First-principles data

compound  system  functional  remark  result
dried a-SiO2 with strained, exposed Si sites and 1.4 free OH/nm²  reaction O-[C3H9Si]* + HfCl4 → O-HfCl3* + [C3H9Si]Cl at a full inhibitor layer of (dimethylamino)trimethylsilane (bound by SiMe3(NMe2) → SiC3H9* + C2H6N*; 0.7 per nm²), lateral cell area 1.45 nm², under 10 Pa of gas  transition-state theory on ωB97M-V//r²SCAN+rVV10  not checked against measurements; one patch of a glass that a learned potential made; the slab has a lower form; with estimated vibrations  log10 of the site-normalised net rate (s⁻¹) at 150 °C, parallel reactions not considered -14.6; log10 of the site-normalised net rate (s⁻¹) at 250 °C, parallel reactions not considered -12.1; log10 of the site-normalised net rate (s⁻¹) at 350 °C, parallel reactions not considered -10.3
F/NH-terminated amorphous Si3N4 (4.3 F nm⁻², 4.3 NH nm⁻²)  reaction N-H* + Ru(PhEt)(Et-chd) → N-Ru(PhEt)(Et-chd·H)* (Ru(PhEt)(Et-chd) = (1-ethyl-1,4-cyclohexadiene)(ethylbenzene)ruthenium), lateral cell area 1.16 nm², under 10 Pa of gas  transition-state theory on optB88-vdW//r²SCAN+rVV10  r2SCAN+rVV10 missed its lab check on sticking probabilities; a lower path may exist; crowded by its periodic images; its edge-sharing tetrahedra may be unusually reactive; one patch of a glass that a learned potential made; the path runs on past a lower product; the product can fall back, so it assumes a further step that takes 1 s; the saddle may be that of another motion; the slab has a lower form; with estimated vibrations  log10 of the site-normalised net rate (s⁻¹) at 150 °C, parallel reactions not considered -16.3; log10 of the site-normalised net rate (s⁻¹) at 250 °C, parallel reactions not considered -16.2; log10 of the site-normalised net rate (s⁻¹) at 350 °C, parallel reactions not considered -16.1; log10 of the site-normalised net rate (s⁻¹) at 450 °C, parallel reactions not considered -16.1